At the BEEF-vdW + harmonic transition-state theory on rescaled rev-vdW-DF2 geometries and vibrations level, inward sulfur diffusion at NiSi2(111) (Si-terminated) (θ_S = 2.0 atoms/nm², lowest surface minimum → lowest subsurface minimum ≤ 2.58 Å deep) (remark: not checked against measurements; the saddle leads to a state with a displaced host atom) shows a log₁₀ k (T = 200 °C, k in s⁻¹) of -29.0, a log₁₀ k (T = 300 °C, k in s⁻¹) of -21.7 and a log₁₀ k (T = 400 °C, k in s⁻¹) of -16.7. According to RPBE//rev-vdW-DF2, the reaction Al(N(CH3)2)(iPr-amd)* → Al(N(CH3)2)* + iPr-amd* on Al/Cu-terminated η2-CuAl(001) (axes b < c < a) (iPr-amd: N,N'-diisopropylacetamidinate) (remark: the barrier may be too low, as DFT didn't follow the whole path; DFT didn't follow the whole path) has an activation energy from the adsorbed reactant of 1.38 eV. At the r2SCAN+rVV10 level, a surface Si atom (bonded to Cl, Si and Ge, and to 2 O of the adsorbate; 1.3 Å below the adsorbate-free surface's top heavy atom) beside reacted H2O2 (split into 2 × OH (on Si)) on (2×1)-reconstructed Si0.5Ge0.5(100) with each dimer atom capped by a single Cl (surface coverage 0.82 nm⁻²) (remark: one random arrangement of the alloy; other products may be lower) shows a Si–Cl bond length of 2.16 angstrom, a length of the Si–Si bond of 2.41 angstrom, a Si–Ge bond length of 2.48 angstrom, a shortest Si–O bond length to the adsorbate of 1.66 angstrom and a longest Si–O(ads) bond length of 2.06 angstrom. At the PBEsol on HSE06 geometries level, a complex of a carbon dopant on an oxygen site and a scandium dopant on a hafnium site (CO–ScHf) in m-HfO2 (charge +2, spin 1/2, on the O site with 3 Hf at a mean 2.08 Å, about C1 symmetry, nucleus: Hf with 7 O at 2.07 to 2.21 Å, 2.9 Å from the atom with the most spin) shows an integrated spin magnetization in the atom's Voronoi volume of 0.013 electrons. At the r2SCAN with HSE06 band edges level, a lithium dopant on a zinc site (LiZn) in Zn7MgSe8 in F-43m, #216 (ordered alloy, Wyckoff 4b, NN: 4 Se, d_avg = 2.47 Å, growth limit of lowest defect formation energy, Δμ(Li) = -2.13 eV, Δμ(Zn) = -1.67 eV vs. elements) (remark: not checked against measurements) shows a ΔEf(q = +1) with the Fermi energy at the VBM of 1.23 eV, a ΔEf(q = -1) with the Fermi energy at the VBM of 1.28 eV and an energy of defect formation with the Fermi level at the gap centre of 0.04 eV. At the HSE06 level, oxygen interstitial close to the amorphous HfO2/amorphous SiO2 interface (5.0 Å inward from interface 1 in amorphous SiO2, bonded to 1 O + 1 Si at q = 0 and to 2 Si at q = -2) (remark: one site in one model) shows an integrated spin density in charge state 0 of 0.00 Bohr magnetons, a shortest bond length of the O atom, to O, charge state 0 of 1.447 angstrom and a partial charge of the oxygen atom from intrinsic atomic orbitals, charge state 0 of -0.49 e. At the r²SCAN level, substitutional Ti at the Si site near the interface between SiO2 and the polar faces of 4H-SiC (1.3 Å into the amorphous SiO2 from interface 2, the C face, (000-1), of 4H-SiC against SiO2, at a site bonded to 1 C + 3 O, Fermi level at the VBM of 4H-SiC, against hcp Ti and Si) (remark: one site in one model; not checked against measurements) shows an E^f (q = 0) of 0.53 eV and an E^f (q = -1) of 3.66 eV. According to ωB97M-V//r2SCAN+rVV10, MoCl5 adsorbed on bare rutile-phase TiO2(110) (coverage 0.87 per nm², reacted: split into MoCl3 (on O and Ti) and 2 × Cl (on Ti), 2 Mo-Cl bonds opened) (remark: not checked against measurements; depends on the slab's thickness; other products may be lower) has a reactive chemisorption energy, gas-phase reference (negative = exothermic) of -3.30 eV. According to HSE06 ΔSCF on r2SCAN+rVV10 geometries, an O atom (in C5H7O2; bonded to C, and to Zn of the surface; accepting an H bond from O) of reacted acetylacetone (enol) (split into C5H7O2 (on Zn) and H (on O)) on fluorinated ZnO(10-10) surface of wurtzite, 11.9 F per nm² (surface coverage 0.75 nm⁻²) (remark: not checked against measurements; the surface is metastable, as it has a lower form; other products may be lower) has a core-level shift (CLS) of O 1s with respect to O bound to C in the free acetylacetone molecule of 0.83 eV. According to optB88-vdW//rev-vdW-DF2, H2* → 2 H* on the (110) facet of RhAl, Al/Rh-terminated and precovered with 13.8 H per nm² (slab cell with a surface area of 1.01 nm²) (remark: the same calculation in rev-vdW-DF2 missed its lab check on clean surfaces' barriers; getting through the layer probably has a higher barrier; it binds differently on the clean surface) has a transition-state destabilisation relative to the clean surface, both energies referenced to the gas (positive = less stable) of 0.63 eV. According to RPBE on rescaled r2SCAN geometries, migration of the iodine interstitial in NiSi in Pnma, #62 (in its equilibrium configuration I kicks out a host Si atom and occupies its site) (remark: not checked against measurements; the lowest interstitial has a host atom off its site, which may take a high barrier to reach; the small cell strains the interstitial, raising its energy; the small cell strains the saddle, raising its energy) has an Em along [010] (no ZPE) of 1.87 eV and a diffusion barrier along [010] with r2SCAN zero-point correction of 1.86 eV. According to RPBE//rev-vdW-DF2, the elementary step CHCHCCHCH* → CHCHCCHC* + H* on the Si-terminated (210) surface of HfSi (cell with b < c < a) (remark: not checked against measurements) has a ΔE of reaction with adsorbates at infinite separation of 0.18 eV. According to HSE06 band edges on the r2SCAN+rVV10 line-up, a zero-bias MIM junction of FE Hf0.5Zr0.5O2(111) (Pca2_1) with Ru(0001) on both sides (6 cation planes thick, ordered alloy, hcp Ru strained to the oxide's in-plane lattice, abrupt single-domain model, P relative to fluorite (cubic), top Ru electrode with its interface plane replaced by Mo, P toward the top interface) (remark: this method missed its lab check) has an electron barrier Φe at the interface with negative bound polarization charge of 2.18 eV, an n-type SBH (polarization into the interface) of 1.71 eV, a hole injection barrier at the electrode from which the polarization points away of 3.56 eV and a hole barrier height for polarization directed toward the interface of 4.03 eV. According to r2SCAN+rVV10 on r2SCAN geometries, an extra Ru atom in amorphous As2Se3 (charge 0, mean over cells' lowest sites) (remark: not checked against measurements; a learned potential made the glass; the guest binds to a flaw of the glass in some cells) has a solution energy with bulk ruthenium as the reference state of -0.37 eV and an E_sol (ref. free Ru atom) of -7.04 eV. According to r²SCAN, a complex of a carbon dopant on a boron site and a nitrogen antisite on the boron site (CB–NB) in h-BN (at the measured lattice, charge -1, C1 symmetry, atom: the defect's N, with 2 N as neighbours) (remark: the structure may be metastable in r2SCAN) has a largest principal self-force constant with all other atoms frozen of 28.6 eV/Å², a second-largest eigenvalue of the single-atom Hessian (all other atoms frozen) of 23.5 eV/Å² and a lowest eigenvalue of the single-atom Hessian (all other atoms frozen) of 8.43 eV/Å². According to PBE0-D3(BJ) on r2SCAN+rVV10 geometries, one NH3 molecule in borosilicate glass with an atomic ratio B:Si = 4:15 (modeled as Si30B8O72) (remark: not checked against measurements; the glass is a bond-switching model) has an E_sol (most stable site, vs. free gas, < 0 if bound, median of 5 cells) of -1.06 eV. At the r²SCAN level, diamond:B (Fd-3m host, 3.12% B occupancy of the C sites, 5.5×10²¹ dopants per cm³) (periodic arrangement of neutral dopant atoms, cell size and shape as in the undoped r2SCAN bulk) (remark: not checked against measurements) shows a calculated bandgap shift caused solely by the dopants' lattice strain of -0.022 eV. According to r²SCAN, an O atom (bonded to 3 In and 1 Zn; 2.85 Å from the defect) at an O vacancy holding one H (charge +1; as H on metal; the missing O was bonded to 3 In; nearest metals In at 2.0 Å, In at 2.3 Å, In at 3.4 Å, In at 3.6 Å and In at 3.8 Å) in a-In-Zn-O (cation ratio In:Zn = 2:1) (remark: such values missed their lab check; a learned potential made the glass) has an oxygen-17 quadrupolar coupling C_Q of 3.51 MHz and an EFG asymmetry parameter η of 0.40. According to PBEsol ΔSCF on HSE06 geometries, an O atom (bonded to 3 Zr at 2.03 to 2.19 Å; 2.3 Å from the defect's centre; 1.5 Å into the amorphous ZrO2 from the interface) at an O vacancy (charge 0; 0.1 Å into the amorphous Al2O3 from the interface) in a stack of all-amorphous ZrO2-on-Al2O3 stack (remark: atoms' shifts narrowly missed their lab check; one small model of the interface) has an EB − ⟨EB⟩ for O 1s (average taken inside the amorphous ZrO2 without the defect) of -0.35 eV, an initial-state contribution to the O 1s core-level shift relative to the mean line position inside defect-free amorphous ZrO2 of -0.26 eV and an O 1s final-state shift, referenced to the mean peak position in the interior of the pristine amorphous ZrO2 of -0.09 eV. According to r²SCAN, a complex of a gallium dopant on an aluminum site and a native nitrogen interstitial (Ga_Al–N_i) in AlN (most stable geometry for each charge state) (remark: not checked against measurements) has a V_rel (q = +1, EF = VBM) of 13.6 Å^3, a relaxation volume for q = +1, EF at the CBM of 20.3 Å^3, a ∂E^f/∂ε_biax, (001) plane, tensile ε > 0, q = +1, EF = VBM of -164 meV/%, a rate of change of the formation energy with uniaxial-stress tensile strain along [100], q = +1, Fermi energy at the valence band edge, lowest value over orientations of -79 meV/% and a max ∂E_form/∂ε for [100] uniaxial stress, tension positive, maximum taken over orientations, charge state q = +1, εF = VBM of -18 meV/%. According to r2SCAN+rVV10 with HSE06 band edges, a manganese dopant on a zinc site (MnZn) in ZnMgSe2 in P-4m2, #115 (ordered alloy, under the most favorable growth conditions for the defect, Δμ_Mn = -1.79 eV and Δμ_Zn = -1.46 eV relative to the elemental phases) (remark: the defect may not keep this charge in a larger cell; not checked against measurements) has a ΔEf(q = -1) with the Fermi energy at the VBM of 3.97 eV. At the LDA level, monoclinic (P21/c) ZrO2 with Lu on 6.25% of the cation sites and compensating vacancies on 1.56% of the O sites (clamped to the polar phase's (001) plane at -2% biaxial strain, in its own lowest orientation, one quasi-random Zr30Lu2O63 cell) (remark: not checked against measurements) shows a ΔE vs. polar Pca21 film of -20.5 meV per formula unit. At the r2SCAN on HSE06 geometries level, F on O's site next to Mg on Hf's site in HfZrO4 in Pc (polar orthorhombic phase, Hf and Zr in alternate (001) planes, charge 0, spin 1/2, on the O site with 1 Hf and 2 Zr at a mean 2.11 Å, about C1 symmetry, nucleus: O with 2 Zr at 2.05 to 2.15 Å and 1 Hf at 2.13 Å, 2.78 Å from the atom with the most spin) (remark: this charge is never the stable one) shows a ¹⁷O quadrupolar coupling constant CQ of 2.03 MHz and an integrated spin magnetization in the atom's Voronoi volume of 0.023 electrons. According to HSE06, a missing As atom near the Al2O3/GaAs(001) interface, As-terminated on the GaAs side (6.5 Å into the GaAs from interface 1, the upper As-terminated (001) face of GaAs against Al2O3, at a site bonded to 4 Ga) (remark: one site in one model; this method missed its lab check) has a defect effective U parameter centered on charge state +2 of -0.46 eV and a defect effective U parameter centered on charge state +1 of 1.12 eV.